## β-bismuth niobate, Sn_Bi, site 2i at 0.22 0.17 0.13
r²SCAN with HSE06 band edges results
emission width at 300 K (hole capture at charge -1): 0.59 eV

## Ba3NiIr2O9 [P6_3/mmc, no. 194]
DFT (r2SCAN) results
volume: 13.6 Å³ per atom

## MgGe2O5 [P-1], Cl on O's site, site 2i at 0.31 0.36 0.62, in the growth that favours it most
r²SCAN with HSE06 band edges results
formation energy with Fermi level at valence band top (charge +1): -0.83 eV
formation energy with Fermi level at valence band top (charge -1): 8.26 eV

## NaCl-type strontium selenide, Na_Sr, in the growth that favours it most
r²SCAN+rVV10 with HSE06 band edges results
remark: further charges may be stable
formation energy with Fermi level in mid gap: -0.14 eV

## Bi2(SeO3)2(SeO4) [C2/c, no. 15], (310) slab, Bi-terminated, with BiO3 beneath
DFT (r2SCAN) results
surface energy: 0.28 J/m²

## Ba2CaF6 [Immm, no. 71], (013) slab, F-terminated, with 2 F beneath, from the bulk band edges
DFT (r2SCAN) results
ionization potential: 7.82 eV

## 1T-niobium ditelluride, (0001) slab, Te-terminated, with Nb beneath
r²SCAN+rVV10 results
work function: 4.77 eV

## Ti3Sn7O20 [Cmmm, no. 65], H_i
DD-RSH-CAM results
remark: further charges may be stable
transition level above valence band (+1/0): 3.75 eV
transition level below conduction band (+1/0): 1.35 eV

## HoTe2O5Cl [P-1, no. 2]
hybrid DFT (HSE06) results
remark: 4f levels left out
calculated layer band gap: 4.04 eV

## Ba2Mg3Si4 [C2/m, no. 12], (010) slab, Ba2Mg3Si4-terminated, with Ba2Mg3Si4 beneath
DFT (r2SCAN) results
outer atoms move out from slab middle (Ba): 0.04 Å
outer atoms move out from slab middle (Si): -0.11 Å

## SrCa3O4 [Pm-3m], O vacancy, site 3d at 0.5 0 0
DD-RSH-CAM results
remark: further charges may be stable
transition level above valence band (+2/+1): 3.15 eV
transition level below conduction band (+2/+1): 3.61 eV
transition level above valence band (+1/0): 4.87 eV
transition level below conduction band (+1/0): 1.90 eV

## La2MgNi2 [P4/mbm, no. 127], (110) slab, La-terminated, with Ni beneath
DFT (r2SCAN) results
work function: 2.93 eV

## monoclinic hafnia, Sn_Hf–N_O complex
DFT (r2SCAN) results
remark: some electrons of N_O–Sn_Hf(-3) may be the host's own
transition level above valence band (-1/-3): 4.28 eV

## aragonite-type praseodymium borate, Mg_Pr
r²SCAN with HSE06 band edges results
remark: 4f levels left out
transition level above valence band (+1/0): 0.79 eV
transition level below conduction band (+1/0): 5.55 eV
transition level above valence band (0/-1): 0.96 eV
transition level below conduction band (0/-1): 5.38 eV

## BaBi2O5 [Cmcm, no. 63], (010) slab, terminated by 2 O, with Ba beneath
DFT (r2SCAN) results
work function: 4.65 eV

## ordered Mg0.8Zn0.2Se [R3m, no. 160], (01-120) slab, Mg4ZnSe5-terminated, with Mg4ZnSe5 beneath, from the bulk band edges
hybrid DFT (HSE06) results
electron affinity: 3.54 eV

## sulvanite Cu3NbS4 [P-43m], interstitial H, in the growth that favours it most
r²SCAN with HSE06 band edges results
formation energy with Fermi level in mid gap: 1.97 eV

## La2AgBiS5 [Pnma, no. 62], (001) slab, Ag-terminated, with S beneath, from the bulk band edges
hybrid DFT (HSE06) results
electron affinity: 3.57 eV

## BaB2Se4 [Cc], interstitial H
DD-RSH-CAM results
transition level above valence band (+1/-1): 1.42 eV
transition level below conduction band (+1/-1): 2.02 eV

## Rb2CoCl4 [Pnma], (001) surface, ending in Rb over 2 Cl, pattern: 1 of 2 that end so, from the bulk band edges
hybrid DFT (HSE06) results
electron affinity: 2.07 eV

## YBS3O12 [C2/c, no. 15], O_i
hybrid DFT (HSE06) results
transition level above valence band (+1/0): 1.51 eV
transition level below conduction band (+1/0): 6.06 eV
transition level above valence band (0/-1): 3.79 eV
transition level below conduction band (0/-1): 3.77 eV
transition level above valence band (-1/-2): 3.93 eV
transition level below conduction band (-1/-2): 3.63 eV

## BaMg2Bi2 [P-3m1, no. 164], Bi_i
r²SCAN+rVV10 with HSE06 band edges results
remark: further charges may be stable
zero phonon line (hole capture at charge 0): 0.74 eV
relaxation energy (hole capture at charge 0): 0.23 eV
mean phonon energy (hole capture at charge 0): 17 meV
lower bound on the Huang Rhys factor (hole capture at charge 0): 13.5
classical barrier to nonradiative capture (hole capture at charge 0): 0.29 eV
emission peak if radiative (hole capture at charge 0): 0.51 eV

## Ag2CdSnS4 [Pc], F on S's site, site 2a at 0.14 0.33 0.26
hybrid DFT (HSE06) results
transition level above valence band (+1/-1): 1.41 eV
transition level below conduction band (+1/-1): 0.17 eV

## LiCoF4 [P21/c], (11-1) surface, ending in F over LiCoF2, from the bulk band edges
r²SCAN+U results
ionization potential: 9.76 eV

## AgAuP3 [C2/m, no. 12], (010) slab, terminated by a half layer of Ag, with 2 P beneath, from the bulk band edges
hybrid DFT (HSE06) results
electron affinity: 3.11 eV

## SrYF5 [C2/c], La on Sr's site
r²SCAN with HSE06 band edges results
unpaired electrons (charge +1): 0.00
unpaired electrons (charge 0): 1
unpaired electrons (charge -1): 2

## Ti3SiN [Cmcm, no. 63], (130) slab, Si-terminated, with Ti beneath
DFT (r2SCAN) results
surface energy: 1.88 J/m²

## benitoite-type KMgP3O9, C_O, site 12l at 0.07 0.41 0.12
r²SCAN with HSE06 band edges results
zero phonon line (electron capture at charge 0): 3.85 eV
relaxation energy (electron capture at charge 0): 2.61 eV
mean phonon energy (electron capture at charge 0): 60 meV
classical barrier to nonradiative capture (electron capture at charge 0): 0.15 eV
emission peak if radiative (electron capture at charge 0): 1.24 eV
emission width at 300 K (electron capture at charge 0): 1.03 eV

## lithium orthoniobate (Li3NbO4) [I-43m, no. 217], (310) slab, terminated by LiO (out of Li3NbO4), with a half layer of Li4O4, Li2NbO3 (out of Li3NbO4) and Li2NbO3 beneath
DFT (r2SCAN) results
filled surface states above valence top: 0.18 eV
tensile surface stress averaged over directions: 0.8 N/m

## Zn3SeS2 [Cc], Se on Zn's site, site 4a at 0.02 0.41 0.01, in the growth that favours it most
r²SCAN with HSE06 band edges results
formation energy with Fermi level in mid gap: 2.23 eV

## digallium tritelluride (Ga2Te3) [Cc, no. 9], self-trapped electron
r²SCAN+rVV10 results
remark: no self-trapped carrier was found
trapping energy: 0.00 eV

## rubidium iodate (RbIO3) [R3m, no. 160], (11-20) slab, O-terminated, with RbIO beneath
DFT (r2SCAN) results
outer atoms move out from slab middle (O): -0.34 Å